alpha-Li2O
functional: DFT-PBE
a: 4.627 Å
measured: a = 4.62 Å (fluorite, X-ray diffraction)

NbTi3C4 (Pmmm), B substituting for C (B(C)) (site 2 of 3), 25% B-doped
functional: DFT-PBEsol
a: 3.089 Å
b-axis lattice constant: 4.374 Å
c lattice constant: 6.198 Å
average distance from the dopant site to its 6 nearest neighbors: 2.210 Å
change in average atomic volume: 2.611 %

TiNiAl4 (Amm2)
functional: DFT-PBEsol
a: 3.820 Å
b-axis lattice constant: 3.923 Å
c lattice constant: 11.51 Å

Li2Cr3TeO8 (R-3m), Mn substituting for Cr (Mn(Cr)), 1/6 substitution
functional: DFT-PBEsol
a: 5.870 Å
c lattice constant: 15.29 Å
average distance from the dopant site to its 6 nearest neighbors: 2.030 Å
change in average atomic volume: 0.693 %